HSE06 hybrid DFT run on Y2Rh3Si (#166) finished: ΔE_f = -1.15 eV per atom
DD-r2SCANH run on rock-salt BaO (Fm-3m) finished: calculated lowest direct band-gap energy E_dir = 4.171 eV [measured: smallest direct gap = 3.98 eV (NaCl type, single crystal, 2 K, direct gap at X point)]
HSE06 hybrid DFT run on PbSiCSn (P3m1) finished: ΔE_f = 0.71 eV per atom
MS0 run on Mg2LuAg (#216) finished: density of states within about 0.2 eV of the Fermi energy = 0.586 states/eV per atom, average band velocity magnitude at E_F = 5.155 10⁵ m/s